Simulation summary

[LAK on r²SCAN geometries] a-InGaZnO (In:Ga:Zn = 2:3:1), O atom (bonded to 1 In and 2 Ga at 1.90 to 2.16 Å), defect-free, quenched sample 6 (remark: such values missed their lab check; a learned potential made the glass): quadrupole coupling C_Q of ¹⁷O = 3.59 MHz
[LAK ΔSCF on r²SCAN geometries] a-InGaZnO (In:Ga:Zn = 1:3:6), Ga atom (neighbours O at 1.85, 1.89, 1.89 and 1.91 Å; nearest metal Ga at 2.95 Å), defect-free, quenched sample 6 (remark: not checked against measurements; a learned potential made the glass): core-level Ga 2p binding-energy shift (relative to its element's mean in the defect-free film) = 0.41 eV
[PBEsol ΔSCF on r²SCAN geometries] 2H-MoS2, Ti(Mo) center, 2H polytype, at the measured lattice, charge 0, atom: Ti with 6 S at 2.40 to 2.41 Å, part of the defect (remark: such values missed their lab check, which had only other elements; less sure, as charge may have moved towards the hole): core-level Ti 2p binding-energy shift (relative to Ti on Mo's site at charge -2) = 0.77 eV
[HSE06] wurtzite AlN (space group #186), Ge(Al)-B(Al) pair, charge 0, spin 1/2, about C1 symmetry, nucleus: Al with 4 N at 1.88 to 1.89 Å, 3.18 Å from the atom with the most spin (remark: this charge is never the stable one): quadrupole coupling eQVzz/h of ²⁷Al = 1.56 MHz, field-gradient asymmetry η = 0.84, net spin on the atom (in its Voronoi cell) = 0.009 electrons, net s spin on the atom (in its PAW sphere) = 0.002 electrons, net p spin on the atom (in its PAW sphere) = 0.003 electrons, net d spin on the atom (in its PAW sphere) = 0.001 electrons
[LDA on r²SCAN+rVV10 geometries] zero-bias MIM junction of FE Hf0.5Zr0.5O2(001) (Pca2_1) with Nb(110) on both sides, 8 cation planes thick, ordered alloy, bcc Nb strained to fit the film, abrupt single-domain model, polarization counted from cubic fluorite (remark: the same calculation in HSE06 missed its lab check): electron barrier (interface that the polarization points toward) = 0.81 eV
[PBEsol] hydroxylated α-Al2O3(0001) slab bearing 15.3 bridging OH per square nanometer of surface, band of the O-H stretch of hydrogen-bonded OH bonded to two Al (one mode per cell) at the reacting site before the step O-H* + Si(nPr)Cl3 → O-Si(nPr)Cl2* + HCl, 1.4 nm² cell: mean length of the stretching bonds = 0.989 Å
[r²SCAN] amorphous indium gallium oxide with an atomic In:Ga ratio of 1:5, O atom (bonded to 1 In and 2 Ga; 3.16 Å from the defect) at interstitial H (charge +1; as a hydroxyl; nearest metals Ga at 2.4 Å, Ga at 2.5 Å, Ga at 2.6 Å, Ga at 2.8 Å and Ga at 3.1 Å) (remark: not checked against measurements; a learned potential made the glass; includes a lasting rearrangement of the glass; without the cell's charged background, about 0.2 eV higher per unit of positive charge; with the core hole its sign may differ): initial-state O 1s binding-energy shift (relative to its element's mean in the defect-free film) = -0.43 eV, initial-state O 1s binding-energy shift (relative to the same atom without the defect) = -0.37 eV
[r²SCAN+rVV10] 2H-WSe2 (monolayer, free-standing), defect: OH2_Se (remark: depends on the cell's size; the same atoms are lower as another defect; such values missed their lab check): transition level above valence band (0/-1) = 1.90 eV, transition level below conduction band (0/-1) = -0.19 eV, transition level relative to the vacuum level (0/-1) = -3.45 eV
[r²SCAN] a-InGaZnO (In:Ga:Zn = 2:1:3), Zn atom (bonded to 4 O; 3.82 Å from the defect) at an O vacancy (charge 0; the missing O was bonded to 2 In and 1 Zn; nearest metals Zn at 1.3 Å, In at 2.1 Å, In at 2.2 Å, Ga at 2.9 Å and Ga at 3.0 Å) (remark: such values missed their lab check; a learned potential made the glass): quadrupole coupling C_Q of ⁶⁷Zn = 20.9 MHz, field-gradient asymmetry η = 0.42
[optB86b-vdW on r²SCAN geometries] nickel silicide (Ni2Si) (space group #62), Pt(Ni) center, the lowest of the inequivalent sites (remark: not checked against measurements): solution energy (against bulk Pt and bulk Ni) = 0.13 eV
[rev-vdW-DF2//r²SCAN+rVV10] bare beta-Ga2O3(010), reaction TiCl4 → TiCl3* + Cl* (dissociative adsorption), 1.37 nm² cell (remark: r2SCAN+rVV10 missed its lab check on barriers; a higher saddle may lie on the way; a lower path may exist; other bonds change too; the saddle covers only a later part of the step; the saddle covers only part of the step): reverse barrier = 0.50 eV
[r²SCAN+rVV10] single Pd adatom on hydroxylated monoclinic HfO2(-111), with 2.3 terminal OH and 2.3 bridging OH per nm², unreacted with the surface (remark: this method missed its lab check): binding energy against the free atom (positive if bound) = 2.72 eV
[r²SCAN] F diffusion along the Σ5 (310)[001] symmetric tilt grain boundary in fcc Cu (remark: this method missed its lab check): activation energy including any defect formation (along [001]) = 0.54 eV, activation energy including any defect formation (along [1-30]) = 1.02 eV, activation energy in the easiest direction minus the bulk's = -0.57 eV, activation energy in the easiest direction minus the bulk's, plus the segregation energy = -1.67 eV
[HSE06//r²SCAN+rVV10] initially bare GaN(10-10), after adsorbing 8.1 F per nm², 0.99 nm² cell (remark: a rebuilt layer, which a real surface needn't reach): highest occupied level of the slab's upper half (relative to vacuum) = -7.87 eV, lowest unoccupied level of the slab's upper half (relative to vacuum) = -4.31 eV
[HSE06-D3(BJ)//r²SCAN+rVV10 with a ωB97M-V cluster correction] Si(110), with one F on each top Si atom, etch step Br(g) → Br (on the site's own Si), with the surface's Si-Si parted (the first reaction of Br• near the Si-Si chain bond of (*Si)(*SiF)SiF2; once the site has reacted with 1 F2), 1.25 nm² cell (remark: not checked against measurements; without the halogen atom's spin-orbit coupling): reaction energy (from the separated reactants to the product) = -1.57 eV
[PBEsol on HSE06 geometries] monoclinic ZrO2, Ta(Zr)-Si(Zr) pair, charge 0, spin 1/2, about C1 symmetry, nucleus: Ta with 7 O at 1.95 to 2.27 Å, part of the defect, 3.74 Å from the atom with the most spin (remark: this charge is never the stable one): net spin on the atom (in its Voronoi cell) = 0.015 electrons
[RPBE on rescaled r²SCAN geometries] one additional N atom incorporated in an amorphous W4N matrix, in one cell, at the highest saddle of the easiest endless path, with nearby atoms W 1.97, W 1.98, W 2.11, W 2.12 Å away, without zero-point energy (remark: not checked against measurements; exchange with the host's own atoms wasn't searched, and may be easier; for H in metallic glasses such barriers are mostly above the measured ones; a learned potential made the glass): activation energy of permeation (per atom, from N2 gas) = 1.06 eV, activation energy of diffusion = 2.07 eV
[PBEsol + Landauer transport] Mn solute at the bcc Mo Σ7 (321)[-111] STGB, substituting for Mo, 1.08 solute atoms per nm² (remark: the same calculation in r2SCAN missed its lab check on pure metals' clean boundaries; the functionals differ widely on the added resistance; what a magnetic solute adds depends strongly on the functional; the functionals differ on the solute's moment; may not be converged): specific resistance of one spin channel alone (spin up) = 1.53 fΩ m², specific resistance of one spin channel alone (spin down) = 1.50 fΩ m²
[r²SCAN ΔSCF on r²SCAN+rVV10 geometries] hydroxylated wurtzite ZnO(0001) (5.6 bridging OH/nm²), surface Zn atom (bonded to 3 O, and to N of the adsorbate; 1.0 Å below the adsorbate-free surface's top heavy atom) beside the adsorbed product of the step O-H* + Ta(NMe2)5 → O-Ta(NMe2)4* + HNMe2, coverage 0.92 per nm² (remark: its lab check passed, but had no case like this; the slab has an unscreened polarization field; the product may have lower forms): final-state (screening) part of the Zn 2p3/2 shift (relative to the substrate's own line) = 0.00 eV
[ωB97X-D3(BJ)] transition state of the gas-phase oxidative addition Ir(EtCp)(CO) + H2O → IrH(EtCp)(OH)(CO), singlet path: O-H distance (breaking bond) = 1.31 Å, O-H Mayer bond order (breaking bond) = 0.38, Ir-O distance (forming bond) = 2.14 Å, Ir-O Mayer bond order (forming bond) = 0.48, Ir-H distance (forming bond) = 1.67 Å, Ir-H Mayer bond order (forming bond) = 0.57
[PBE0-D3(BJ) on r²SCAN+rVV10 geometries] amorphous La2O3, reaction La-O + H2 → La-H + H-O of one molecule with one La-O bond, at one 2.39 Å bond picked for a low transition state and for a low product, with the attacked La bonded to 6 O, and the leaving O to 3 La at angles of 105° and 106° to the bond (remark: a learned potential made the glass): calculated gap of the cell at Γ (before the molecule comes) = 5.65 eV, calculated gap of the cell at Γ (with the molecule beside it, before it reacts) = 5.70 eV
[r²SCAN+rVV10] TMSCl on clean NiO(100), coverage 0.73 per nm², intact (remark: no Hubbard U): deformation energy of the surface = 0.04 eV, deformation energy of the adsorbate = 0.06 eV, interaction energy of the deformed adsorbate and surface = -0.89 eV, nonlocal dispersion term of the adsorption energy = -0.42 eV
[r²SCAN on PBEsol geometries] molybdenum silicide (MoSi2) (space group #139), randomly placed Mo atoms on Si sites, 5.8 per 100 lattice sites, or 9% of the Si sites, begun with parallel moments (remark: this functional tends to overestimate metals' moments; relaxed without spin): mean size of an atom's magnetic moment = 0.00 μB, largest size of an atom's magnetic moment = 0.09 μB
[RPBE on r²SCAN geometries] tantalum aluminum carbide (Ta2AlC) (space group #194), Ge(Ta) center (remark: not checked against measurements): solution energy (against bulk Ge and bulk Ta) = 3.93 eV
[r²SCAN+rVV10] (101) face of α-cristobalite (SiO2) bearing 4.9 single silanols (≡Si–OH) per square nanometre, reaction O-Zr(NEtMe)2(OH)* + H2O → O-Zr(NEtMe)(OH)2* + HNEtMe (co-reactant's ligand exchange; following O-H* + Zr(NEtMe)4 → O-Zr(NEtMe)3* + HNEtMe and then O-Zr(NEtMe)3* + H2O → O-Zr(NEtMe)2(OH)* + HNEtMe; the grafted Zr is bonded to one O and one OH of the surface), 1.63 nm² cell (remark: not checked against measurements): adsorption energy before reaction (negative if bound) = -0.86 eV, reaction energy (from the separated reactants to the separated products) = -0.64 eV, reaction energy (from the separated reactants to the adsorbed products, before desorption) = -1.59 eV, desorption energy of the gaseous product = 0.95 eV
[r²SCAN+rVV10] lone Ru adatom on 3% biaxially compressed Au(111): distance to the nearest Au atom (at its lowest site) = 2.59 Å, height above the clean surface's outermost atom (at its lowest site) = 1.88 Å, Bader charge (at its lowest site) = 0.47 e, magnitude of its Hirshfeld spin moment (at its lowest site) = 2.80 μB
[r²SCAN] amorphous In2O3, O atom (of a hydroxyl; neighbours In at 2.14 Å (which has 5 O), In at 2.28 Å (5 O), In at 2.34 Å (6 O); H at 1.027 Å; 1.03 Å from the defect) at interstitial H (charge +1; as a hydroxyl; nearest metals In at 2.6 Å, In at 2.7 Å, In at 2.7 Å, In at 2.9 Å and In at 2.9 Å) (remark: not checked against measurements; a learned potential made the glass; without the cell's charged background, about 0.2 eV higher per unit of positive charge; with the core hole its sign may differ): initial-state O 1s binding-energy shift (relative to its element's mean in the defect-free film) = 0.63 eV, initial-state O 1s binding-energy shift (relative to the same atom without the defect) = 0.99 eV
[LDA] AlN (wurtzite, overall cation-site occupancy: Mg 25%, Hf 25%, dopants only in every other basal plane), stress-free, Al24Mg12Hf12N48 cell (remark: not checked against measurements): lattice constant a = 3.274 Å
[ωB97M-V/SMD//B3LYP-D4] Ge–Ge bond-breaking reaction of N(CH3)4⁺/OH⁻ with Ge(GeH3)2(OH)-GeH3, a cluster model for germanium, in water, 3 further explicit waters, etchant at 1 mol/L, its parts already together, direct path with no adduct (remark: this method missed its lab check; no saddle was found, so a constrained structure stands in for it): electronic energy of the first transition state relative to the separated reactants (Ge-O forms and Ge-Ge breaks) = 2.4 kJ/mol
[ωB97M-V/C-PCM//B3LYP-D4] aqueous wet-etch step in which water breaks the Si-Br bond of the post-halogen-etch silicon model cluster Si(SiH3)3-Br, 2 further explicit waters, in pure water, associative path (remark: this method missed its lab check; rough, as its top isn't a saddle): Gibbs energy barrier at 25 °C (largest rise from the reactants or any minimum reached first) = 30.3 kJ/mol, log10 of the Eyring rate per bond in s⁻¹ (25 °C, in pure water) = 7.5
[RPBE//rev-vdW-DF2] decomposition of chemisorbed or physisorbed CH3C(CH)OH to surface-bound CH3C(CH)O and H on Co/Si-terminated CoSi2(110) (remark: not checked against measurements): reaction energy (each species adsorbed separately) = -0.43 eV
[PBEsol (partly with r²SCAN force constants) + T-matrix and Boltzmann transport] beta-Si3N4 (space group #176), P(N) center, 6h N site, charge -2, P relaxed off the site, no free-carrier scattering, 1e20 defects/cm³ (remark: the same calculation in r2SCAN missed its lab check on dopants that give free carriers; the defect's scattering is probably a little low; this method makes the pure crystal's conductivity far too high): mean phonon-defect scattering rate from the force-constant change alone (2 THz) = 1.0 ns⁻¹, mean phonon-defect scattering rate from the force-constant change alone (3 THz) = 8.9 ns⁻¹, mean phonon-defect scattering rate from the force-constant change alone (4 THz) = 25 ns⁻¹, mean phonon-defect scattering rate from the force-constant change alone (6 THz) = 190 ns⁻¹, mean phonon-defect scattering rate from the force-constant change alone (8 THz) = 210 ns⁻¹, mean phonon-defect scattering rate from the force-constant change alone (12 THz) = 180 ns⁻¹